r2SCAN meta-GGA run on PbClI (P4/nmm), (100) surface, 14.2 Å film finished: avg. NN distance rNN = 2.894 Å, z_max − z_min of the slab's atomic positions = 13.26 Å, separation of the closest pair of atoms = 2.708 Å
DFT (PBEsol) run on La6AlSb2, (10-10) film, about 7 Å thick (on the ordered crystal's own axes), with Nd for the outermost La finished: avg. NN distance rNN = 3.146 Å, thickness d from the bottommost to the topmost atom = 5.551 Å, substituent–host NN distance in the slab = 3.146 Å
r2SCAN meta-GGA run on SnGaPt₄(1 0 1) slab (P4/mmm, tetragonal), 13.7 Å film finished: avg. NN distance rNN = 2.529 Å, z_max − z_min of the slab's atomic positions = 11.62 Å, separation of the closest pair of atoms = 2.447 Å
r2SCAN meta-GGA run on AlCuPtTi(1 1 0) slab (F-43m, cubic), 10.8 Å film finished: avg. NN distance rNN = 2.581 Å, z_max − z_min of the slab's atomic positions = 8.723 Å, separation of the closest pair of atoms = 2.504 Å